monoclinic HfO2 (P21/c), Li on Hf's site, net spin 2 μB at charge +1 and 1 μB at charge 0; HSE06 (remark: the same atoms are lower as another defect; the host also self-traps holes; such energies were too low in their lab check); E$_{opt}$ (vertical), hole photoionization to the valence band from charge +1 2.10 eV